Relaxed structures from a DFT study of the reaction PH2C(CH3)3(g) → PH2* + C(CH3)3* (dissociative adsorption) at neighbouring atoms of two dimers in one row (bare Si and bare Si) on otherwise H-covered Si(001)-2×1

They can include metastable forms and reference structures, such as a clean host or a free molecule. Learned potentials proposed many of the starting structures, and made any amorphous part.

A slab (C4H57PSi112), relaxed in r2SCAN+rVV10 with the first 64 atoms held:
174
Lattice="15.3748 0 0 0 15.3748 0 0 0 27.5" pbc="T T F"
H 1.922 0.789 6
H 5.766 0.789 6
H 9.609 0.789 6
H 13.453 0.789 6
H 1.922 3.055 6
H 5.766 3.055 6
H 9.609 3.055 6
H 13.453 3.055 6
H 1.922 4.633 6
H 5.766 4.633 6
H 9.609 4.633 6
H 13.453 4.633 6
H 1.922 6.899 6
H 5.766 6.899 6
H 9.609 6.899 6
H 13.453 6.899 6
H 1.922 8.476 6
H 5.766 8.476 6
H 9.609 8.476 6
H 13.453 8.476 6
H 1.922 10.742 6
H 5.766 10.742 6
H 9.609 10.742 6
H 13.453 10.742 6
H 1.922 12.32 6
H 5.766 12.32 6
H 9.609 12.32 6
H 13.453 12.32 6
H 1.922 14.586 6
H 5.766 14.586 6
H 9.609 14.586 6
H 13.453 14.586 6
Si 1.922 1.922 6.968
Si 5.766 1.922 6.968
Si 9.609 1.922 6.968
Si 13.453 1.922 6.968
Si 1.922 5.766 6.968
Si 5.766 5.766 6.968
Si 9.609 5.766 6.968
Si 13.453 5.766 6.968
Si 1.922 9.609 6.968
Si 5.766 9.609 6.968
Si 9.609 9.609 6.968
Si 13.453 9.609 6.968
Si 1.922 13.453 6.968
Si 5.766 13.453 6.968
Si 9.609 13.453 6.968
Si 13.453 13.453 6.968
Si 0 1.922 8.327
Si 3.844 1.922 8.327
Si 7.687 1.922 8.327
Si 11.531 1.922 8.327
Si 0 5.766 8.327
Si 3.844 5.766 8.327
Si 7.687 5.766 8.327
Si 11.531 5.766 8.327
Si 0 9.609 8.327
Si 3.844 9.609 8.327
Si 7.687 9.609 8.327
Si 11.531 9.609 8.327
Si 0 13.453 8.327
Si 3.844 13.453 8.327
Si 7.687 13.453 8.327
Si 11.531 13.453 8.327
Si 3.872 0.001 9.679
Si 7.654 0 9.68
Si 11.569 0.001 9.679
Si 15.34 0 9.684
Si 3.881 3.845 9.687
Si 7.657 3.843 9.685
Si 11.565 3.843 9.684
Si 15.34 3.844 9.686
Si 3.876 7.687 9.684
Si 7.654 7.688 9.687
Si 11.56 7.689 9.687
Si 15.338 7.688 9.687
Si 3.878 11.529 9.685
Si 7.656 11.531 9.682
Si 11.567 11.531 9.682
Si 15.34 11.53 9.685
Si 9.613 0.015 10.946
Si 1.92 0.003 10.958
Si 1.923 3.847 10.958
Si 9.612 3.853 10.957
Si 1.921 7.686 10.958
Si 9.607 7.684 10.964
Si 1.922 11.527 10.959
Si 9.611 11.522 10.954
Si 5.761 0.008 11.115
Si 13.452 0.003 11.128
Si 5.77 3.856 11.131
Si 13.451 3.85 11.13
Si 5.761 7.677 11.126
Si 13.448 7.685 11.131
Si 5.77 11.514 11.126
Si 13.451 11.524 11.129
Si 9.631 13.46 12.243
Si 1.921 1.925 12.274
Si 9.611 1.929 12.268
Si 1.923 5.767 12.279
Si 9.594 5.766 12.282
Si 1.92 9.607 12.278
Si 9.594 9.609 12.283
Si 1.918 13.453 12.269
Si 5.764 1.925 12.52
Si 13.449 1.925 12.529
Si 5.796 5.77 12.548
Si 13.434 5.768 12.54
Si 5.779 9.593 12.534
Si 13.436 9.605 12.538
Si 5.748 13.452 12.498
Si 13.455 13.451 12.524
Si 7.793 13.482 13.701
Si 0.108 1.926 13.768
Si 3.736 1.928 13.765
Si 7.794 1.943 13.755
Si 11.417 1.937 13.769
Si 0.103 5.767 13.765
Si 3.746 5.768 13.763
Si 11.399 5.79 13.779
Si 7.82 5.854 13.802
Si 7.796 9.427 13.79
Si 0.102 9.603 13.768
Si 3.741 9.599 13.766
Si 11.4 9.561 13.783
Si 0.109 13.454 13.768
Si 3.733 13.457 13.762
Si 11.421 13.458 13.766
Si 8.415 11.477 14.779
Si 0.718 0.003 14.985
Si 3.127 0.005 14.981
Si 8.406 0.012 14.958
Si 10.813 0.007 14.979
Si 0.719 3.848 14.986
Si 3.128 3.85 14.985
Si 8.384 3.877 14.968
Si 10.794 3.857 14.983
Si 0.717 7.684 14.99
Si 3.126 7.682 14.99
Si 10.687 7.675 15.014
Si 0.713 11.528 14.982
Si 3.121 11.529 14.969
Si 10.82 11.517 14.963
Si 8.267 7.647 15.304
H 11.372 7.691 16.347
H 0.187 3.843 16.382
H 3.661 3.842 16.38
H 7.861 3.836 16.368
H 11.328 3.839 16.378
H 0.182 7.687 16.385
H 3.664 7.69 16.385
H 0.195 11.534 16.383
H 11.231 11.547 16.401
H 3.65 11.553 16.371
H 0.189 15.372 16.383
H 3.666 15.367 16.377
H 7.855 15.365 16.351
H 11.326 15.367 16.382
H 6.186 12.488 16.596
P 7.473 11.951 16.811
H 6.475 9.181 16.961
H 8.137 13.067 17.359
H 5.219 10.247 17.642
H 8.915 9.497 17.65
C 6.18 9.766 17.835
C 7.253 10.785 18.227
C 8.594 10.103 18.5
H 6.048 9.065 18.663
H 9.378 10.825 18.741
H 5.862 12.142 19.229
H 8.478 9.434 19.356
C 6.796 11.614 19.431
H 7.551 12.341 19.736
H 6.621 10.938 20.272

A slab (C4H57PSi112), relaxed in r2SCAN+rVV10 with the first 64 atoms held:
174
Lattice="15.3748 0 0 0 15.3748 0 0 0 27.5" pbc="T T F"
H 1.922 0.789 6
H 5.766 0.789 6
H 9.609 0.789 6
H 13.453 0.789 6
H 1.922 3.055 6
H 5.766 3.055 6
H 9.609 3.055 6
H 13.453 3.055 6
H 1.922 4.633 6
H 5.766 4.633 6
H 9.609 4.633 6
H 13.453 4.633 6
H 1.922 6.899 6
H 5.766 6.899 6
H 9.609 6.899 6
H 13.453 6.899 6
H 1.922 8.476 6
H 5.766 8.476 6
H 9.609 8.476 6
H 13.453 8.476 6
H 1.922 10.742 6
H 5.766 10.742 6
H 9.609 10.742 6
H 13.453 10.742 6
H 1.922 12.32 6
H 5.766 12.32 6
H 9.609 12.32 6
H 13.453 12.32 6
H 1.922 14.586 6
H 5.766 14.586 6
H 9.609 14.586 6
H 13.453 14.586 6
Si 1.922 1.922 6.968
Si 5.766 1.922 6.968
Si 9.609 1.922 6.968
Si 13.453 1.922 6.968
Si 1.922 5.766 6.968
Si 5.766 5.766 6.968
Si 9.609 5.766 6.968
Si 13.453 5.766 6.968
Si 1.922 9.609 6.968
Si 5.766 9.609 6.968
Si 9.609 9.609 6.968
Si 13.453 9.609 6.968
Si 1.922 13.453 6.968
Si 5.766 13.453 6.968
Si 9.609 13.453 6.968
Si 13.453 13.453 6.968
Si 0 1.922 8.327
Si 3.844 1.922 8.327
Si 7.687 1.922 8.327
Si 11.531 1.922 8.327
Si 0 5.766 8.327
Si 3.844 5.766 8.327
Si 7.687 5.766 8.327
Si 11.531 5.766 8.327
Si 0 9.609 8.327
Si 3.844 9.609 8.327
Si 7.687 9.609 8.327
Si 11.531 9.609 8.327
Si 0 13.453 8.327
Si 3.844 13.453 8.327
Si 7.687 13.453 8.327
Si 11.531 13.453 8.327
Si 3.872 0.001 9.681
Si 7.652 0 9.681
Si 11.565 0 9.682
Si 15.34 0 9.684
Si 3.881 3.845 9.689
Si 7.657 3.843 9.688
Si 11.559 3.844 9.689
Si 15.338 3.845 9.688
Si 3.877 7.686 9.682
Si 7.655 7.687 9.684
Si 11.567 7.685 9.681
Si 15.34 7.687 9.686
Si 3.878 11.53 9.683
Si 7.656 11.532 9.68
Si 11.569 11.533 9.68
Si 15.342 11.531 9.685
Si 9.614 11.525 10.948
Si 1.92 0.002 10.959
Si 9.608 0.012 10.953
Si 1.922 3.847 10.958
Si 9.607 3.855 10.97
Si 1.922 7.685 10.957
Si 9.614 7.67 10.95
Si 1.923 11.528 10.958
Si 5.761 0.009 11.118
Si 13.451 0.004 11.128
Si 5.772 3.857 11.136
Si 13.447 3.851 11.133
Si 5.762 7.676 11.123
Si 13.451 7.683 11.129
Si 5.769 11.519 11.123
Si 13.452 11.525 11.128
Si 9.617 9.597 12.249
Si 1.919 1.925 12.275
Si 9.605 1.927 12.278
Si 1.921 5.766 12.279
Si 9.586 5.771 12.296
Si 1.924 9.606 12.275
Si 1.918 13.452 12.271
Si 9.618 13.455 12.251
Si 5.765 1.926 12.526
Si 13.446 1.926 12.532
Si 13.43 5.771 12.545
Si 5.784 9.596 12.522
Si 13.444 9.604 12.532
Si 5.749 13.453 12.503
Si 13.455 13.451 12.523
Si 5.797 5.774 12.553
Si 7.824 9.439 13.737
Si 7.784 13.485 13.725
Si 0.106 1.926 13.769
Si 3.734 1.928 13.766
Si 7.791 1.945 13.772
Si 11.414 1.937 13.776
Si 0.101 5.768 13.766
Si 3.744 5.768 13.762
Si 11.394 5.796 13.789
Si 7.812 5.876 13.827
Si 0.107 9.603 13.766
Si 3.747 9.598 13.761
Si 11.405 9.556 13.767
Si 0.109 13.453 13.771
Si 3.732 13.456 13.765
Si 11.418 13.463 13.76
Si 8.424 11.476 14.769
Si 10.833 11.512 14.943
Si 0.717 0.003 14.986
Si 3.125 0.005 14.983
Si 8.402 0.009 14.98
Si 10.81 0.005 14.987
Si 0.718 3.848 14.987
Si 3.126 3.85 14.985
Si 8.381 3.886 14.979
Si 10.792 3.86 14.989
Si 0.719 7.685 14.989
Si 3.128 7.683 14.987
Si 10.68 7.688 15.022
Si 0.719 11.526 14.983
Si 3.128 11.524 14.972
Si 8.252 7.705 15.31
H 0.185 3.844 16.382
H 3.66 3.844 16.381
H 7.865 3.836 16.381
H 11.327 3.841 16.384
H 0.184 7.691 16.383
H 3.665 7.693 16.382
H 11.372 7.714 16.351
H 0.198 11.529 16.384
H 3.664 11.532 16.372
H 11.29 11.534 16.366
H 7.855 15.342 16.374
H 0.187 15.372 16.383
H 3.663 15.37 16.379
H 11.332 15.358 16.387
H 6.474 10.243 16.769
P 7.322 11.369 16.774
H 6.402 12.433 16.878
H 9.869 10.171 17.699
H 9.711 12.737 17.785
H 8.54 9.181 18.307
C 8.163 11.332 18.419
C 9.087 10.113 18.459
H 8.302 13.51 18.533
C 8.953 12.634 18.564
H 9.572 10.076 19.438
H 6.496 10.309 19.388
C 7.079 11.226 19.494
H 6.398 12.078 19.47
H 9.465 12.629 19.53
H 7.558 11.207 20.476

A slab (C4H57PSi112), relaxed in r2SCAN+rVV10 with the first 64 atoms held:
174
Lattice="15.3748 0 0 0 15.3748 0 0 0 27.5" pbc="T T F"
H 1.922 0.789 6
H 5.766 0.789 6
H 9.609 0.789 6
H 13.453 0.789 6
H 1.922 3.055 6
H 5.766 3.055 6
H 9.609 3.055 6
H 13.453 3.055 6
H 1.922 4.633 6
H 5.766 4.633 6
H 9.609 4.633 6
H 13.453 4.633 6
H 1.922 6.899 6
H 5.766 6.899 6
H 9.609 6.899 6
H 13.453 6.899 6
H 1.922 8.476 6
H 5.766 8.476 6
H 9.609 8.476 6
H 13.453 8.476 6
H 1.922 10.742 6
H 5.766 10.742 6
H 9.609 10.742 6
H 13.453 10.742 6
H 1.922 12.32 6
H 5.766 12.32 6
H 9.609 12.32 6
H 13.453 12.32 6
H 1.922 14.586 6
H 5.766 14.586 6
H 9.609 14.586 6
H 13.453 14.586 6
Si 1.922 1.922 6.968
Si 5.766 1.922 6.968
Si 9.609 1.922 6.968
Si 13.453 1.922 6.968
Si 1.922 5.766 6.968
Si 5.766 5.766 6.968
Si 9.609 5.766 6.968
Si 13.453 5.766 6.968
Si 1.922 9.609 6.968
Si 5.766 9.609 6.968
Si 9.609 9.609 6.968
Si 13.453 9.609 6.968
Si 1.922 13.453 6.968
Si 5.766 13.453 6.968
Si 9.609 13.453 6.968
Si 13.453 13.453 6.968
Si 0 1.922 8.327
Si 3.844 1.922 8.327
Si 7.687 1.922 8.327
Si 11.531 1.922 8.327
Si 0 5.766 8.327
Si 3.844 5.766 8.327
Si 7.687 5.766 8.327
Si 11.531 5.766 8.327
Si 0 9.609 8.327
Si 3.844 9.609 8.327
Si 7.687 9.609 8.327
Si 11.531 9.609 8.327
Si 0 13.453 8.327
Si 3.844 13.453 8.327
Si 7.687 13.453 8.327
Si 11.531 13.453 8.327
Si 3.874 0 9.679
Si 7.655 0 9.68
Si 11.576 0 9.674
Si 15.345 -0.001 9.684
Si 3.878 3.846 9.685
Si 7.652 3.845 9.684
Si 11.561 3.846 9.681
Si 15.344 3.843 9.681
Si 3.88 7.688 9.69
Si 7.652 7.688 9.69
Si 11.554 7.688 9.69
Si 15.34 7.688 9.685
Si 3.88 11.528 9.687
Si 7.653 11.529 9.687
Si 11.561 11.529 9.683
Si 15.343 11.531 9.684
Si 9.622 0.002 10.933
Si 1.923 3.843 10.958
Si 9.606 3.856 10.956
Si 1.921 7.687 10.96
Si 9.6 7.694 10.976
Si 1.924 11.529 10.959
Si 9.608 11.524 10.961
Si 1.924 15.373 10.959
Si 5.761 -0.001 11.115
Si 13.453 3.837 11.115
Si 5.764 3.854 11.131
Si 5.768 7.689 11.141
Si 13.448 7.689 11.125
Si 5.767 11.518 11.136
Si 13.451 11.534 11.12
Si 13.457 15.372 11.124
Si 9.625 1.92 12.245
Si 9.625 13.461 12.248
Si 1.925 1.921 12.274
Si 1.919 5.764 12.274
Si 9.592 5.769 12.291
Si 1.922 9.608 12.278
Si 9.596 9.616 12.302
Si 1.925 13.45 12.276
Si 5.76 1.921 12.511
Si 13.457 1.919 12.521
Si 13.449 5.755 12.51
Si 13.444 9.618 12.522
Si 5.762 13.453 12.515
Si 13.453 13.451 12.528
Si 5.771 5.771 12.55
Si 5.777 9.602 12.562
Si 7.805 1.914 13.712
Si 7.807 13.464 13.717
Si 0.111 1.919 13.765
Si 3.738 1.921 13.768
Si 11.425 1.917 13.754
Si 0.096 5.755 13.755
Si 3.726 5.768 13.777
Si 7.795 5.779 13.818
Si 11.427 5.754 13.752
Si 0.097 9.615 13.757
Si 3.729 9.601 13.784
Si 7.805 9.598 13.833
Si 11.422 9.613 13.777
Si 3.738 13.449 13.771
Si 0.11 13.452 13.767
Si 11.419 13.451 13.765
Si 8.4 0.008 14.947
Si 0.72 -0.001 14.986
Si 3.129 -0.001 14.987
Si 10.806 0 14.976
Si 0.713 3.842 14.985
Si 3.122 3.842 14.989
Si 8.409 3.804 14.96
Si 10.816 3.835 14.974
Si 0.672 7.684 14.968
Si 3.07 7.683 14.99
Si 10.851 7.671 14.978
Si 0.711 11.529 14.987
Si 3.12 11.529 14.992
Si 10.796 11.537 14.996
Si 8.382 11.581 14.998
Si 8.44 7.679 15.088
H 7.844 0.04 16.333
H 7.881 3.679 16.347
H 11.46 7.656 16.342
H 5.736 7.782 16.286
H 0.185 -0.001 16.38
H 3.664 -0.001 16.382
H 11.331 0.004 16.374
H 0.175 3.843 16.377
H 3.655 3.841 16.384
H 11.344 3.833 16.371
H 0.138 7.683 16.362
H 3.529 7.674 16.408
H 0.174 11.529 16.38
H 3.649 11.531 16.39
H 11.327 11.552 16.393
H 6.418 9.39 16.536
H 6.275 12.282 16.633
C 7.815 7.739 16.913
C 6.42 8.363 16.909
H 6.96 5.732 17.005
P 7.553 11.872 17.112
H 8.033 13.209 17.174
H 9.055 9.515 17.305
H 8.668 5.799 17.46
C 7.717 6.335 17.509
C 8.791 8.56 17.762
H 9.715 8.006 17.938
H 6.007 8.381 17.925
H 7.435 6.409 18.566
H 8.338 8.783 18.734

A slab (C4H57PSi112), relaxed in r2SCAN+rVV10 with the first 64 atoms held:
174
Lattice="15.3748 0 0 0 15.3748 0 0 0 27.5" pbc="T T F"
H 1.922 0.789 6
H 5.766 0.789 6
H 9.609 0.789 6
H 13.453 0.789 6
H 1.922 3.055 6
H 5.766 3.055 6
H 9.609 3.055 6
H 13.453 3.055 6
H 1.922 4.633 6
H 5.766 4.633 6
H 9.609 4.633 6
H 13.453 4.633 6
H 1.922 6.899 6
H 5.766 6.899 6
H 9.609 6.899 6
H 13.453 6.899 6
H 1.922 8.476 6
H 5.766 8.476 6
H 9.609 8.476 6
H 13.453 8.476 6
H 1.922 10.742 6
H 5.766 10.742 6
H 9.609 10.742 6
H 13.453 10.742 6
H 1.922 12.32 6
H 5.766 12.32 6
H 9.609 12.32 6
H 13.453 12.32 6
H 1.922 14.586 6
H 5.766 14.586 6
H 9.609 14.586 6
H 13.453 14.586 6
Si 1.922 1.922 6.968
Si 5.766 1.922 6.968
Si 9.609 1.922 6.968
Si 13.453 1.922 6.968
Si 1.922 5.766 6.968
Si 5.766 5.766 6.968
Si 9.609 5.766 6.968
Si 13.453 5.766 6.968
Si 1.922 9.609 6.968
Si 5.766 9.609 6.968
Si 9.609 9.609 6.968
Si 13.453 9.609 6.968
Si 1.922 13.453 6.968
Si 5.766 13.453 6.968
Si 9.609 13.453 6.968
Si 13.453 13.453 6.968
Si 0 1.922 8.327
Si 3.844 1.922 8.327
Si 7.687 1.922 8.327
Si 11.531 1.922 8.327
Si 0 5.766 8.327
Si 3.844 5.766 8.327
Si 7.687 5.766 8.327
Si 11.531 5.766 8.327
Si 0 9.609 8.327
Si 3.844 9.609 8.327
Si 7.687 9.609 8.327
Si 11.531 9.609 8.327
Si 0 13.453 8.327
Si 3.844 13.453 8.327
Si 7.687 13.453 8.327
Si 11.531 13.453 8.327
Si 3.872 0.001 9.679
Si 7.654 0 9.68
Si 11.569 0.001 9.679
Si 15.341 0 9.684
Si 3.88 3.845 9.687
Si 7.657 3.843 9.685
Si 11.565 3.843 9.684
Si 15.34 3.844 9.686
Si 3.876 7.687 9.684
Si 7.654 7.688 9.687
Si 11.56 7.689 9.687
Si 15.338 7.688 9.687
Si 3.878 11.528 9.685
Si 7.656 11.531 9.682
Si 11.566 11.531 9.682
Si 15.341 11.53 9.685
Si 9.614 0.015 10.946
Si 1.92 0.003 10.958
Si 1.923 3.847 10.958
Si 9.612 3.854 10.957
Si 1.921 7.686 10.958
Si 9.607 7.684 10.964
Si 1.922 11.527 10.959
Si 9.611 11.522 10.954
Si 5.761 0.009 11.115
Si 13.452 0.003 11.128
Si 5.771 3.856 11.131
Si 13.451 3.85 11.13
Si 5.761 7.677 11.126
Si 13.448 7.685 11.131
Si 5.77 11.515 11.126
Si 13.451 11.524 11.129
Si 9.632 13.46 12.243
Si 1.921 1.925 12.274
Si 9.611 1.93 12.268
Si 1.923 5.767 12.279
Si 9.594 5.766 12.282
Si 1.919 9.607 12.278
Si 9.595 9.608 12.284
Si 1.918 13.453 12.269
Si 5.764 1.925 12.52
Si 13.45 1.925 12.529
Si 5.796 5.77 12.548
Si 13.434 5.768 12.54
Si 5.779 9.593 12.534
Si 13.436 9.605 12.538
Si 5.748 13.453 12.498
Si 13.455 13.451 12.524
Si 7.793 13.483 13.701
Si 0.108 1.926 13.768
Si 3.736 1.928 13.765
Si 7.794 1.943 13.755
Si 11.418 1.937 13.769
Si 0.103 5.767 13.766
Si 3.746 5.768 13.763
Si 11.399 5.789 13.779
Si 7.82 5.854 13.803
Si 7.796 9.427 13.791
Si 0.102 9.603 13.769
Si 3.741 9.599 13.766
Si 11.4 9.562 13.783
Si 0.109 13.454 13.768
Si 3.733 13.457 13.762
Si 11.422 13.459 13.765
Si 8.416 11.478 14.779
Si 0.718 0.003 14.986
Si 3.127 0.005 14.981
Si 8.406 0.013 14.958
Si 10.813 0.008 14.979
Si 0.719 3.848 14.986
Si 3.128 3.85 14.985
Si 8.385 3.876 14.969
Si 10.795 3.857 14.983
Si 0.717 7.684 14.99
Si 3.126 7.682 14.99
Si 10.69 7.675 15.016
Si 0.713 11.528 14.982
Si 3.121 11.529 14.969
Si 10.82 11.518 14.963
Si 8.268 7.647 15.306
H 11.378 7.692 16.348
H 0.187 3.843 16.382
H 3.661 3.843 16.381
H 7.861 3.835 16.368
H 11.329 3.839 16.378
H 0.182 7.687 16.385
H 3.664 7.69 16.385
H 0.195 11.535 16.384
H 11.233 11.547 16.401
H 3.65 11.553 16.371
H 0.189 15.372 16.383
H 3.666 15.367 16.377
H 7.856 15.366 16.351
H 11.327 15.367 16.383
H 6.183 12.488 16.592
P 7.471 11.956 16.81
H 6.473 9.189 16.969
H 8.132 13.077 17.352
H 8.918 9.507 17.655
H 5.219 10.254 17.656
C 6.182 9.774 17.845
C 7.255 10.795 18.23
C 8.597 10.114 18.505
H 6.055 9.072 18.673
H 9.379 10.838 18.744
H 5.865 12.154 19.23
H 8.481 9.446 19.362
C 6.8 11.627 19.433
H 7.555 12.356 19.733
H 6.627 10.954 20.277

A slab (C4H57PSi112), relaxed in r2SCAN+rVV10 with the first 64 atoms held:
174
Lattice="15.3748 0 0 0 15.3748 0 0 0 27.5" pbc="T T F"
H 1.922 0.789 6
H 5.766 0.789 6
H 9.609 0.789 6
H 13.453 0.789 6
H 1.922 3.055 6
H 5.766 3.055 6
H 9.609 3.055 6
H 13.453 3.055 6
H 1.922 4.633 6
H 5.766 4.633 6
H 9.609 4.633 6
H 13.453 4.633 6
H 1.922 6.899 6
H 5.766 6.899 6
H 9.609 6.899 6
H 13.453 6.899 6
H 1.922 8.476 6
H 5.766 8.476 6
H 9.609 8.476 6
H 13.453 8.476 6
H 1.922 10.742 6
H 5.766 10.742 6
H 9.609 10.742 6
H 13.453 10.742 6
H 1.922 12.32 6
H 5.766 12.32 6
H 9.609 12.32 6
H 13.453 12.32 6
H 1.922 14.586 6
H 5.766 14.586 6
H 9.609 14.586 6
H 13.453 14.586 6
Si 1.922 1.922 6.968
Si 5.766 1.922 6.968
Si 9.609 1.922 6.968
Si 13.453 1.922 6.968
Si 1.922 5.766 6.968
Si 5.766 5.766 6.968
Si 9.609 5.766 6.968
Si 13.453 5.766 6.968
Si 1.922 9.609 6.968
Si 5.766 9.609 6.968
Si 9.609 9.609 6.968
Si 13.453 9.609 6.968
Si 1.922 13.453 6.968
Si 5.766 13.453 6.968
Si 9.609 13.453 6.968
Si 13.453 13.453 6.968
Si 0 1.922 8.327
Si 3.844 1.922 8.327
Si 7.687 1.922 8.327
Si 11.531 1.922 8.327
Si 0 5.766 8.327
Si 3.844 5.766 8.327
Si 7.687 5.766 8.327
Si 11.531 5.766 8.327
Si 0 9.609 8.327
Si 3.844 9.609 8.327
Si 7.687 9.609 8.327
Si 11.531 9.609 8.327
Si 0 13.453 8.327
Si 3.844 13.453 8.327
Si 7.687 13.453 8.327
Si 11.531 13.453 8.327
Si 7.657 0 9.688
Si 11.559 0 9.688
Si 15.338 -0.001 9.688
Si 3.872 3.843 9.681
Si 7.652 3.843 9.681
Si 11.565 3.843 9.682
Si 15.34 3.844 9.684
Si 3.878 7.688 9.684
Si 7.656 7.686 9.68
Si 11.569 7.686 9.68
Si 15.342 7.688 9.685
Si 3.877 11.533 9.682
Si 7.655 11.532 9.684
Si 11.567 11.533 9.681
Si 15.34 11.531 9.686
Si 3.882 15.373 9.689
Si 9.613 7.693 10.948
Si 1.92 3.841 10.959
Si 9.608 3.831 10.953
Si 1.923 7.69 10.958
Si 1.922 11.534 10.957
Si 9.615 11.548 10.95
Si 1.922 15.372 10.958
Si 9.607 15.364 10.97
Si 5.761 3.834 11.118
Si 13.451 3.839 11.128
Si 5.769 7.699 11.123
Si 13.452 7.694 11.128
Si 5.762 11.543 11.123
Si 13.451 11.536 11.129
Si 5.772 15.362 11.136
Si 13.447 15.367 11.132
Si 9.617 9.621 12.249
Si 1.919 1.919 12.275
Si 9.605 1.917 12.278
Si 1.918 5.766 12.272
Si 9.617 5.763 12.252
Si 1.924 9.612 12.275
Si 9.586 13.447 12.296
Si 1.921 13.452 12.279
Si 5.765 1.918 12.526
Si 13.446 1.918 12.532
Si 5.749 5.765 12.504
Si 13.455 5.768 12.523
Si 5.783 9.622 12.521
Si 13.444 9.615 12.532
Si 13.43 13.448 12.544
Si 5.797 13.445 12.553
Si 7.784 5.733 13.726
Si 7.823 9.779 13.735
Si 0.106 1.918 13.768
Si 3.734 1.916 13.766
Si 7.791 1.899 13.772
Si 11.414 1.907 13.776
Si 0.109 5.766 13.771
Si 3.732 5.763 13.765
Si 11.418 5.755 13.76
Si 0.107 9.615 13.766
Si 3.747 9.62 13.761
Si 11.405 9.663 13.767
Si 7.812 13.343 13.827
Si 11.394 13.423 13.789
Si 0.101 13.451 13.766
Si 3.744 13.451 13.762
Si 8.424 7.743 14.77
Si 10.833 7.706 14.943
Si 0.716 3.841 14.986
Si 3.125 3.839 14.983
Si 8.403 3.834 14.981
Si 10.81 3.838 14.987
Si 0.718 7.693 14.983
Si 3.128 7.695 14.972
Si 0.719 11.534 14.989
Si 3.127 11.535 14.987
Si 10.681 11.531 15.022
Si 8.381 15.332 14.979
Si 0.718 15.37 14.986
Si 3.126 15.368 14.985
Si 10.792 15.359 14.989
Si 8.254 11.514 15.307
H 0.185 0 16.382
H 3.659 0.001 16.381
H 7.865 0.007 16.382
H 11.327 0.004 16.384
H 0.187 3.845 16.383
H 3.662 3.849 16.379
H 7.857 3.875 16.375
H 11.333 3.861 16.387
H 0.197 7.689 16.384
H 3.663 7.688 16.372
H 11.29 7.684 16.367
H 0.184 11.527 16.383
H 3.664 11.526 16.382
H 11.372 11.506 16.352
P 7.322 7.86 16.774
H 6.486 8.995 16.763
H 6.392 6.805 16.881
H 9.881 9.038 17.708
H 9.699 6.48 17.802
H 8.552 10.046 18.287
C 8.159 7.899 18.422
H 8.282 5.72 18.548
C 9.091 9.112 18.457
C 8.938 6.592 18.577
H 6.495 8.94 19.376
H 9.565 9.158 19.442
H 9.446 6.599 19.545
H 6.385 7.172 19.472
C 7.071 8.02 19.491
H 7.547 8.044 20.475
